- Al4RhRu3 (I4/mmm), (100) slab, 4.2 Å thin film: HSE06 work function 4.70 eV